According to HISS, the (100) facet of orthorhombic KP [P2$_1$2$_1$2$_1$] (12.0 Å thick film) has an ionization potential (IP) of 2.57 eV.
According to r2SCAN, a neutral Pd vacancy defect (VPd) in tetragonal PdBe$_{12}$ [I4/mmm] (52-site supercell) has a near-Fermi-level density of states (DOS, window half-width ≈ 0.4 eV) of 0.171 states/eV per atom.
At the PET-MAD-S 1.6 (machine-learned potential) level, the (100) facet of tetragonal In$_2$Ir$_2$Sr [P4/nmm] (4.5 Å thick film) shows a surface energy σ of 0.79 J m⁻².
According to HSE06, rhombohedral TlLuS$_2$ [R$\bar{3}$m] has a calculated lowest direct band-gap energy E$_{dir}$ of 3.181 eV.
According to r2SCAN, the (010) surface of HfNbN2 [Pbcm] (10.5 Å film) has a surface energy σ of 2.15 J m⁻².
At the vdW-DF-C09 level, Na substituting for W in W2C [P-31m] (1 in 18) shows a near-Fermi-level density of states (DOS, window half-width ≈ 0.4 eV) of 0.465 states/eV per atom.
At the PBEsol level, a neutral S antisite on the Ag site (SAg) in trigonal HfTi$_2$Ag$_2$S$_6$ [P$\bar{3}$1m] (33-site supercell) shows a near-Fermi-level density of states (DOS, window half-width ≈ 0.4 eV) of 0.458 states/eV per atom.
At the PBEsol+D3(BJ) level, a neutral In vacancy (site 2 of 5) in In5Ga2P4As3 [Cm] (42-atom cell) shows a calculated largest energy gap near the Fermi level of 0.275 eV and a calculated energy gap between occupied and unoccupied states of 0.000 eV.
According to r2SCAN, Ca2NiTe4O10Cl2 [P-1] has a largest atomic spin magnetic moment of 1.644 μB.
At the r2SCAN level, the (11$\bar{2}$0) facet of rhombohedral NiPt$_3$ [R$\bar{3}$m] (5.4 Å thick film) shows a ⟨d$_{NN}$⟩ of 2.544 Å, a film thickness t from the outermost nuclear positions of 3.969 Å and a minimum distance between any two atoms of 2.491 Å.
According to HSE06, cubic SnCs$_2$F$_6$ [Fm$\bar{3}$m] has a heat of formation of -2.86 eV/atom.
According to PBEsol, a neutral native Ge interstitial (Ge$_{i}$) in monoclinic Fr$_2$GeAs$_2$ [C2/c] (30-site supercell) has a largest atomic shift in the host crystal of 0.946 Å.
According to r2SCAN, a substitutional Hg impurity at the Ag site (HgAg) in trigonal Ag$_2$CaS$_2$ [P$\bar{3}$m1] (site fraction 1/18) has an a of 4.172 Å, a cell length c of 6.945 Å, an avg. dopant–NN distance (7 neighbors) of 2.849 Å and a relative change in volume per atom of 1.031 %.
According to HSEsol, the (001) facet of orthorhombic PtV$_{11}$ [Immm] (12.4 Å thick film) has a calculated band gap of 0.00 eV.
At the HSE06 level, tetragonal Cu$_4$Ni$_2$Sc [I4/mmm] (remark: doubtful: it includes the strain energy of another functional's geometry) shows a heat of formation of -0.07 eV/atom.
At the r2SCAN level, tetragonal GaHfSc$_2$ [P4/mmm] shows a heat of formation of -0.33 eV/atom.
At the WC level, the (010) surface of CsAsH2 [Cm] (14.8 Å film) shows an ionization potential (IP) of 3.18 eV.
According to r2SCAN+D3(BJ)-ATM, the (100) facet of tetragonal InCuAg$_2$S$_4$ [I$\bar{4}$] (11.2 Å thick film) (remark: doubtful: it includes the strain energy of another functional's geometry) has a surface energy σ of 0.52 J m⁻².
At the PBEsol level, the (100) facet of tetragonal Zn$_4$LaMg$_2$ [I4/mmm] (10.4 Å thick film) shows a surface energy σ of 1.12 J m⁻².
At the HISS level, TiGeO4 [Pmmm] shows a calculated largest energy gap near the Fermi level of 4.106 eV and a calculated energy gap between occupied and unoccupied states of 4.106 eV.
According to r2SCAN, the (110) facet of tetragonal Zn$_3$AuIr$_2$ [P4/mmm] (6.5 Å thick film) has a near-Fermi-level density of states (DOS, window half-width ≈ 0.2 eV) of 0.517 states/eV per atom.
At the PBEsol level, the (110) facet of tetragonal HfTe$_4$ [P4/mcc] (9.2 Å thick film) shows a near-Fermi-level density of states (DOS, window half-width ≈ 0.2 eV) of 0.095 states/eV per atom.
According to rVV10, a substitutional Sb impurity at the Te site (SbTe) (site 4 of 5) in rhombohedral Sc$_2$Ge$_2$Te$_5$ [R3m] (site fraction 1/20) has a near-Fermi-level density of states (DOS, window half-width ≈ 0.4 eV) of 0.233 states/eV per atom.
According to r2SCAN+rVV10, a substitutional I impurity at the Se site (ISe) (next to 3 Ti) in trigonal Sn$_2$TiS$_2$Se$_4$ [P$\bar{3}$m1] (site fraction 1/16) (remark: doubtful) has a cell spin magnetic moment of 0.998 μB.